First-principles data

According to PBEsol, a single Bi adatom at a close-packed step on the V(110) surface (remark: the same calculation in r2SCAN+rVV10 missed its lab check on barriers; the adatom is metastable, as it's lower once it enters or rearranges the surface; a lower route may have been missed) has an E_ex for descent of the step (from the upper edge) of 0.400 eV.